{"compound": "triclinic CrPS4", "space_group": "P-1", "system": "at 600 K", "method": "r²SCAN+rVV10", "lattice thermal conductivity [W/mK]": 3.4, "phonon thermal conductivity of the isotopically pure crystal [W/mK]": 3.4, "lattice thermal conductivity including grain-boundary scattering (100 nm grains) [W/mK]": 2.7, "lattice component of thermal diffusivity [mm²/s]": 1.9, "isochoric volumetric heat capacity [MJ/(m³ K)]": 1.81, "heat-capacity-weighted anharmonic linewidth-to-frequency ratio in percent": 2.1}
{"compound": "trigonal Cd3PCl3", "space_group": "P-3m1", "system": "at 300 K", "method": "r²SCAN+rVV10", "phononic part of the thermal conductivity for heat flow along the crystallographic a axis [W/mK]": 0.98, "b-direction phonon thermal conductivity kph [W/mK]": 0.98, "κph ∥ c [W/mK]": 0.63}
{"compound": "Na6CdO4", "space_group": "P42/nmc", "system": "at 300 K", "method": "r2SCAN", "lattice thermal conductivity [W/mK]": 3.4, "phonon thermal conductivity of the isotopically pure crystal [W/mK]": 3.5, "lattice thermal conductivity including grain-boundary scattering (100 nm grains) [W/mK]": 2.4, "lattice component of thermal diffusivity [mm²/s]": 1.4, "isochoric volumetric heat capacity [MJ/(m³ K)]": 2.53, "heat-capacity-weighted anharmonic linewidth-to-frequency ratio in percent": 4.0}
{"compound": "CaMnTi2O6", "space_group": "P42mc", "system": "at 300 K", "method": "r²SCAN+U", "lattice thermal conductivity [W/mK]": 3.7, "phonon thermal conductivity of the isotopically pure crystal [W/mK]": 3.7, "lattice thermal conductivity including grain-boundary scattering (100 nm grains) [W/mK]": 3.1, "lattice component of thermal diffusivity [mm²/s]": 1.2, "isochoric volumetric heat capacity [MJ/(m³ K)]": 2.98, "heat-capacity-weighted anharmonic linewidth-to-frequency ratio in percent": 3.3}